Calculated properties

r2SCAN predicts that C14 Ti₂Ni₃Si has a maximum ρλ over the transport axes of 15.7 ×10⁻¹⁶ Ω m² and a transport spin polarisation of -16 %.

r2SCAN gives ScZnGa [P6̄m2] a maximum ρλ over the transport axes of 12.7 ×10⁻¹⁶ Ω m² and a transport spin polarisation of -7 %.

r2SCAN predicts that Sc₃ZnGa [Cmcm] has a maximum ρλ over the transport axes of 53.1 ×10⁻¹⁶ Ω m² and a transport spin polarisation of -6 %.

r2SCAN+rVV10 gives SrCoGa [P4/nmm] a maximum ρλ over the transport axes of 36.0 ×10⁻¹⁶ Ω m².